Computed values

Q: What does ωB97M-V/SMD//B3LYP-D4 give for acetic acid-induced Ga–O scission in Ga(OH)2(H2O)-OGa(OH)2(H2O) (a cluster mimicking Ga2O3) in aqueous medium (3 extra explicit H2O, [etchant] = 1 M, incoming ligand coordinates to the metal first) (remark: this method missed its lab check; the metal has fewer neighbors than in many solids, so may react far more easily than its film; the metal may hold too few waters; ωB97M-V's barriers on metals are below measured ones; forms with a further bridge, which can be much lower, were left out)?
A: The Gibbs energy of activation at 25 °C taken as the largest increase from the reactants or any preceding minimum is 54.4 kJ/mol and the log10 of the reaction rate per bond in 1/s from the Eyring equation at 25 °C with 1 M etchant is 3.3.

Q: What does PBE0-D3(BJ)/SMD//B3LYP-D4 give for the aqueous cleavage of the Si-C bond of Si(OH)-CH2 at a corner of the cage Si4(CH2)6, whose other corners bear H (a cluster model of SiC) by acid hydrolysis with H3O⁺ (extra explicit H2O: 3, etchant: 1 mol/L, mechanism: dissociative) (remark: this method missed its lab check; probably too high, as the hydronium must stay beside the bond)?
A: The Gibbs energy of activation at 25 °C taken as the largest increase from the reactants or any preceding minimum is 150.7 kJ/mol and the log10 of the reaction rate per bond in 1/s from the Eyring equation at 25 °C with 1 M etchant is -13.6.

Q: What does PBE0-D3(BJ)/SMD//B3LYP-D4 give for the aqueous cleavage of the Si-Si bond of SiH2(SiH3)-SiH3 (a cluster model of silicon) by HF2⁻ (1 further explicit water, etchant at 1 mol/L, associative path) (remark: this method missed its lab check; with so few waters the barrier may be far off)?
A: The Gibbs energy of activation at 25 °C taken as the largest increase from the reactants or any preceding minimum is 115.1 kJ/mol and the log10 of the reaction rate per bond in 1/s from the Eyring equation at 25 °C with 1 M etchant is -7.4.

Q: What does r2SCAN-D4/SMD//B3LYP-D4 give for oxidation by aqueous H2SO5 of the Ge–H bond in SiGe modeled as a GeH(SiH3)2–H cluster (extra explicit H2O: 3, etchant: 1 M and preassociated, oxidation: single-step) (remark: this method missed its lab check; B3LYP-D4 and ωB97M-V disagree, so the saddle may be misplaced; ωB97M-V's barriers for Ge and SiGe are far above those from measured etch rates)?
A: The Gibbs energy of activation at 25 °C taken as the largest increase from the reactants or any preceding minimum is 71.0 kJ/mol and the lg(k/s⁻¹) per bond from Eyring theory at 25 °C and c(preassociated etchant) = 1 mol/L is 0.4.

Task: estimate the ωB97M-V/C-PCM//B3LYP-D4 result for the aqueous cleavage of the Si-N bond of Si(OSiH3)2(NH2)-NHSiH3 (a cluster model of silicon oxynitride) by HO2⁻ (keeping its O-O bond) (3 extra explicit H2O, [etchant] = 1 M, associative pathway) (remark: this method missed its lab check; probably overstates the barrier, as another protonated group would leave first; ωB97M-V's Si-N barriers are far below those from measured etch rates).
Answer: free energy of activation ΔG_act (25 °C, max. rise from reactants or any prior minimum, even off-path) 41.1 kJ/mol and log10 of the reaction rate per bond in 1/s from the Eyring equation at 25 °C with 1 M etchant 5.6

Q: What does ωB97M-V/SMD//B3LYP-D4 give for Ga-N bond breaking by HF(aq) in GaN modeled as a Ga(NH2)2(NH3)-NHGa(NH2)2(NH3) cluster (extra explicit H2O: 3, etchant: 1 mol/L, path: alternative to lowest found, mechanism: metal binds incoming group first) (remark: this method missed its lab check; the metal has fewer neighbors than in many solids, so may react far more easily than its film; the metal may hold too few waters; ωB97M-V's barriers on metals are below measured ones; forms with a further bridge, which can be much lower, were left out)?
A: The Gibbs energy of activation at 25 °C taken as the largest increase from the reactants or any preceding minimum is 70.6 kJ/mol.

Q: What does ωB97M-V/C-PCM//B3LYP-D4 give for the cleavage of the Si–Si bond in the Si cluster model SiH(SiH3)2-SiH3 by HF in water (adduct-free direct pathway, 1 M etchant, 2 added explicit waters) (remark: this method missed its lab check)?
A: The Gibbs energy of activation at 25 °C taken as the largest increase from the reactants or any preceding minimum is 151.4 kJ/mol and the log10 of the reaction rate per bond in 1/s from the Eyring equation at 25 °C with 1 M etchant is -13.7.

Q: What does DLPNO-CCSD(T)/CBS//B3LYP-D4 plus ωB97M-V/SMD solvation give for H3O⁺-assisted cleavage of the Si–Ge bond by HF in water for the SiH3-GeH3 cluster model of SiGe (3 additional explicit water molecules, 1 M preassociated etchant, alternative associative pathway, not the lowest path found) (remark: this method missed its lab check; ωB97M-V's barriers for Ge and SiGe are far above those from measured etch rates)?
A: The Gibbs energy of activation at 25 °C taken as the largest increase from the reactants or any preceding minimum is 130.4 kJ/mol.

Q: What does ωB97M-V/SMD//B3LYP-D4 give for the aqueous oxidation of the Si-H bond of SiH2(GeH3)-H (a cluster model of SiGe) by H2SO5 (3 further explicit waters, etchant at 1 mol/L, its parts already together, one-step oxidation) (remark: this method missed its lab check; B3LYP-D4 and ωB97M-V disagree, so the saddle may be misplaced; probably too high, as this functional overestimates saddles with a long O-O bond)?
A: The Gibbs energy of activation at 25 °C taken as the largest increase from the reactants or any preceding minimum is 145.8 kJ/mol and the lg(k/s⁻¹) per bond from Eyring theory at 25 °C and c(preassociated etchant) = 1 mol/L is -12.7.

Q: What does r2SCAN-D4/SMD//B3LYP-D4 give for the aqueous cleavage of the Si-C bond of Si(OH)3-CH3 (a cluster model of a low-k organosilicate) by water (1 further explicit water, in pure water, an alternative to the lowest path found, dissociative path) (remark: this method missed its lab check; rough, as a constrained structure stands in for a saddle)?
A: The Gibbs energy of activation at 25 °C taken as the largest increase from the reactants or any preceding minimum is 196.6 kJ/mol.

Q: What does PBE0-D3(BJ)/SMD//B3LYP-D4 give for aqueous-phase scission of the tantalum–oxygen bond in TaO(OH)2-OTaO(OH)2 (a molecular model for Ta2O5) by the F⁻ ion (6 extra explicit H2O, [etchant] = 1 M, incoming ligand coordinates to the metal first) (remark: this method missed its lab check; the metal has fewer neighbors than in many solids, so may react far more easily than its film; the metal may hold too few waters; ωB97M-V's barriers on metals are below measured ones; forms with a further bridge, which can be much lower, were left out)?
A: The Gibbs energy of activation at 25 °C taken as the largest increase from the reactants or any preceding minimum is 44.6 kJ/mol and the log10 of the reaction rate per bond in 1/s from the Eyring equation at 25 °C with 1 M etchant is 5.0.

Q: What does LC-ωPBE-D3(BJ)/SMD//B3LYP-D4 give for the aqueous cleavage of the Si-O bond of Si(OH)3-OAs(OH)2 (a cluster model of arsenic-doped oxide) by F⁻ with NH4⁺ (3 further explicit waters, etchant at 1 mol/L, its parts already together, associative path) (remark: this method missed its lab check)?
A: The Gibbs energy of activation at 25 °C taken as the largest increase from the reactants or any preceding minimum is 51.8 kJ/mol and the lg(k/s⁻¹) per bond from Eyring theory at 25 °C and c(preassociated etchant) = 1 mol/L is 3.7.

Q: What does r2SCAN-D4/SMD//B3LYP-D4 give for the aqueous cleavage of the Ti-N bond of Ti(OOH)(OH)2-NHTi(OH)3 (a cluster model of titanium nitride in peroxide) by H2O2 (keeping its O-O bond) (3 extra explicit H2O, [etchant] = 1 M, incoming ligand coordinates to the metal first) (remark: this method missed its lab check; the vibrations don't confirm a saddle; the metal has fewer neighbors than in many solids, so may react far more easily than its film; the metal may hold too few waters; ωB97M-V's barriers on metals are below measured ones; forms with a further bridge, which can be much lower, were left out)?
A: The Gibbs energy of activation at 25 °C taken as the largest increase from the reactants or any preceding minimum is 39.8 kJ/mol and the log10 of the reaction rate per bond in 1/s from the Eyring equation at 25 °C with 1 M etchant is 5.8.

Q: What does ωB97M-V/C-PCM//B3LYP-D4 give for attack by H2O2, with retention of its O–O bond, that ruptures the Si–O bond of a SiF3-OSiH3 cluster representing SiO2 in aqueous medium (3 extra explicit H2O, [etchant] = 1 M, associative pathway) (remark: this method missed its lab check)?
A: The Gibbs energy of activation at 25 °C taken as the largest increase from the reactants or any preceding minimum is 65.7 kJ/mol and the log10 of the reaction rate per bond in 1/s from the Eyring equation at 25 °C with 1 M etchant is 1.3.

Q: What does r2SCAN-D4/SMD//B3LYP-D4 give for Si-O bond breaking by HF in the water-solvated Si(CH3)(OH)2-OSiH3 cluster model of a low-permittivity organosilicate (no further explicit solvent waters, etchant at 1 M, associative pathway) (remark: this method missed its lab check)?
A: The Gibbs energy of activation at 25 °C taken as the largest increase from the reactants or any preceding minimum is 91.8 kJ/mol and the log10 of the reaction rate per bond in 1/s from the Eyring equation at 25 °C with 1 M etchant is -3.3.

Q: What does r2SCAN-D4/SMD//B3LYP-D4 give for the cleavage of the Si–N bond in the silicon nitride model cluster Si(NHSiH3)2(NH2)-NHSiH3 by aqueous HF2⁻ in the presence of NH4⁺ (3 additional explicit water molecules, 1 M preassociated etchant, associative pathway) (remark: this method missed its lab check; probably overstates the barrier, as another protonated group would leave first; ωB97M-V's Si-N barriers are far below those from measured etch rates)?
A: The Gibbs energy of activation at 25 °C taken as the largest increase from the reactants or any preceding minimum is 44.6 kJ/mol and the lg(k/s⁻¹) per bond from Eyring theory at 25 °C and c(preassociated etchant) = 1 mol/L is 5.0.

Q: What does PBE0-D3(BJ)/SMD//B3LYP-D4 give for H3O⁺-assisted cleavage of the Si–N bond by HF in water for the Si(OH)3-N(CH3)SiH3 cluster model of SiCN (3 additional explicit water molecules, 1 M preassociated etchant, associative pathway) (remark: this method missed its lab check; ωB97M-V's Si-N barriers are far below those from measured etch rates)?
A: The Gibbs energy of activation at 25 °C taken as the largest increase from the reactants or any preceding minimum is 25.4 kJ/mol and the lg(k/s⁻¹) per bond from Eyring theory at 25 °C and c(preassociated etchant) = 1 mol/L is 8.3.

Task: estimate the ωB97M-V/SMD//B3LYP-D4 result for H2F3⁻-induced Si–N scission of Si(OSiH3)3-NHSiH3 (SiON cluster model) in water (3 extra explicit H2O, [etchant] = 1 M, associative pathway) (remark: this method missed its lab check; ωB97M-V's Si-N barriers are far below those from measured etch rates).
Answer: Gibbs energy of activation at 25 °C taken as the largest increase from the reactants or any preceding minimum 50.8 kJ/mol, log10 of the reaction rate per bond in 1/s from the Eyring equation at 25 °C with 1 M etchant 3.9 and dilute-limit log k at 25 °C (k = second-order Eyring rate constant per bond in M⁻¹ s⁻¹) 3.9

Q: What does PBE0-D3(BJ)/SMD//B3LYP-D4 give for H3O⁺-assisted cleavage of the Si–O bond by HF in water for the Si(OH)3-OSi(OH)2F cluster model of SiO2 (3 additional explicit water molecules, 1 M preassociated etchant, associative pathway) (remark: this method missed its lab check; a lower path may exist)?
A: The Gibbs energy of activation at 25 °C taken as the largest increase from the reactants or any preceding minimum is 60.0 kJ/mol and the lg(k/s⁻¹) per bond from Eyring theory at 25 °C and c(preassociated etchant) = 1 mol/L is 2.3.

Q: What does LC-ωPBE-D3(BJ)/SMD//B3LYP-D4 give for the aqueous-phase reaction in which peroxyacetic acid oxidizes the Si–H bond of the silicon model cluster SiH2(SiH3)–H (3 additional explicit waters, etchant concentration 1 mol L⁻¹, via a stepwise oxidation mechanism, not the lowest route located) (remark: this method missed its lab check)?
A: The Gibbs energy of activation at 25 °C taken as the largest increase from the reactants or any preceding minimum is 161.3 kJ/mol.

Q: What does LC-ωPBE-D3(BJ)/SMD//B3LYP-D4 give for Cd-Se bond breaking by HBr(aq) in CdSe modeled as a Cd(OH)(H2O)2-SeH cluster (3 additional explicit water molecules, 1 M preassociated etchant, incoming ligand binds to the metal first) (remark: this method missed its lab check; the metal has fewer neighbors than in many solids, so may react far more easily than its film; the metal may hold too few waters; ωB97M-V's barriers on metals are below measured ones)?
A: The Gibbs energy of activation at 25 °C taken as the largest increase from the reactants or any preceding minimum is 50.3 kJ/mol and the lg(k/s⁻¹) per bond from Eyring theory at 25 °C and c(preassociated etchant) = 1 mol/L is 4.0.

Q: What does ωB97M-V/SMD//B3LYP-D4 give for the silicon nitride wet-etch step in which two HF molecules cleave the Si-N bond of the model cluster Si(NH2)(OH)2-N(SiH3)2 in water (3 additional explicit water molecules, 1 M preassociated etchant, associative pathway) (remark: this method missed its lab check; probably overstates the barrier, as another protonated group would leave first; ωB97M-V's Si-N barriers are far below those from measured etch rates)?
A: The Gibbs energy of activation at 25 °C taken as the largest increase from the reactants or any preceding minimum is 39.1 kJ/mol and the lg(k/s⁻¹) per bond from Eyring theory at 25 °C and c(preassociated etchant) = 1 mol/L is 5.9.

Q: What does ωB97M-V/C-PCM//B3LYP-D4 give for the aqueous cleavage of the Si-N bond of Si(OH)3-NHSiH3 (a cluster model of silicon nitride) by HF2⁻ (2 further explicit waters, etchant at 1 mol/L, associative path) (remark: this method missed its lab check; ωB97M-V's Si-N barriers are far below those from measured etch rates)?
A: The Gibbs energy of activation at 25 °C taken as the largest increase from the reactants or any preceding minimum is 59.7 kJ/mol and the log10 of the reaction rate per bond in 1/s from the Eyring equation at 25 °C with 1 M etchant is 2.3.

Task: estimate the ωB97M-V/C-PCM//B3LYP-D4 result for Si-C bond breaking by H3PO4 in the water-solvated Si(OSiH3)2(OH)-CH3 cluster model of a low-permittivity organosilicate (3 further explicit waters, etchant at 1 mol/L, a second alternative to the lowest path found, dissociative path) (remark: this method missed its lab check; rough, as a constrained structure stands in for a saddle).
Answer: Gibbs energy of activation at 25 °C taken as the largest increase from the reactants or any preceding minimum 198.3 kJ/mol